First-principles data

With r2SCAN, we obtain for Sc2Rh3Pd3 (Pmmm) a ρλ product along the least favorable axis of 15.3 ×10⁻¹⁶ Ω m².
Calculations on monoclinic K3Ho(PO4)2 (P2_1/m) with r2SCAN yield a density of states effective mass for electrons of 0.57 mₑ, a NC (300 K) of 1.1e+19 per cm³, an energy distance from the lowest conduction band to the next of 0.48 eV, a mh* of 9.9 mₑ, a valence-band density-of-states effective mass of 17 mₑ and an effective valence band density of states (300 K) of 1.8e+21 per cm³.
With r2SCAN, we obtain for monoclinic ScIrO4 (P2_1/c) an average Bader charge of Sc of 2.13 e, an average Bader charge of Ir of 2.08 e and an average Bader charge of O of -1.05 e.
Calculations on K2Y(CO3)(PO4) (P21/m) with HSE06 yield a computed Eg (direct) of 6.32 eV and a computed Eg^SOC of 6.27 eV.
Calculations on hexagonal GdCl3 (P6_3/m) with r2SCAN yield an E above hull of 0.0 meV/atom, a crystal binding energy relative to isolated atoms of 4.58 eV atom⁻¹ and a volumetric mass density of 4.46 g cm⁻³. As measured, GdCl3 (P63/m) has a density of 4.52 g/cm³.
Calculations on cubic CuNi2O4 (Fd-3m) with r²SCAN+U yield a volume-normalised absorption cross-section of a small spherical particle in water over 400–700 nm of 32 μm²/μm³ and a volume-normalised absorption cross-section of a small spherical particle in water over 700–1350 nm of 16 μm²/μm³.
With r2SCAN, we obtain for orthorhombic SrNi6In6 (Immm) an average Bader charge of Sr of 1.25 e, an average Bader charge of Ni of -0.37 e and an average Bader charge of In of 0.16 e.
With r²SCAN+rVV10 shifted to the HSE06 gap, we obtain for C12H15ClN4O3 (P-1) a long-wavelength index of refraction of 1.92, an ε∞ of 3.69, a real refractive index (589 nm) of 2.12, a long-wavelength birefringence of 0.753, an optical birefringence at 589 nm of 1.114 and an absorption threshold for vertical transitions at α = 1 μm⁻¹ of 2.65 eV.
Calculations on monoclinic K4Cr2O7 (C2) with r²SCAN+U yield a hole effective mass mh* at 12° to the [101] axis of 3.4 mₑ, an effective mass of holes in the b direction of 12 mₑ and a hole effective mass mh* at 8° to the [10−1] axis of 19 mₑ.
With HSE06, we obtain for tetragonal Cs5PTe (P4/mmm) a computed E_gap of 0.77 eV.
With r2SCAN, we obtain for orthorhombic CaTi2IrO8 (Cmmm) an elastic constant C44 of 2.1 GPa, an elastic constant C55 of 126 GPa and an elastic constant C66 of 17.4 GPa.
With r2SCAN, we obtain for trigonal ordered Cd0.2Zn0.8Se (P3m1) a hole effective mass in the ab plane of 0.79 mₑ.
With r2SCAN, we obtain for monoclinic BaAg2Zn3 (C2/m) a main component Vzz of the EFG tensor at Ba of -7.12 ×10²¹ V/m², an EFG asymmetry parameter η at the Ba site of 0.02, a magnitude of the Ba quadrupole coupling constant of 40.6 MHz and a highest-frequency Ba NQR line of 20.3 MHz.
Calculations on monoclinic Ca2YHfSb4 (P2/m) with r²SCAN+rVV10 yield an elastic constant C11 of 90.9 GPa, an elastic constant C12 of 30.4 GPa, an elastic constant C13 of 45.1 GPa, an elastic constant C22 of 91.1 GPa, an elastic constant C23 of 45.1 GPa and an elastic constant C33 of 78.8 GPa.
Calculations on rhombohedral La2Zn17 (R-3m) with r2SCAN yield a width of the hyperbolic region of 0.00 eV and an avg. Im ε_inter for λ from 800 to 2500 nm of 50.
With r²SCAN+U+rVV10, we obtain for triclinic V3OF11 (P1) a first-neighbor distance r(V–O) of 1.60 Å and a first-neighbor distance r(V–F) of 1.71 Å.